DFT results

bare RuAl(110), surface Ru atom (bonded to 6 Al and 4 Ru, and to Br of the adsorbate; 0.1 Å above the adsorbate-free surface's top heavy atom; one of 5 alike) beside reacted TiBr4 (split into Br3Ti (on Al and Ru) and Br (on Ru)), coverage 1.00 per nm²; RPBE ΔSCF on r2SCAN+rVV10 geometries (remark: its lab check passed, but had no case like this; other products may be lower); Ru 3d5/2 binding energy shift relative to the substrate peak: 0.03 eV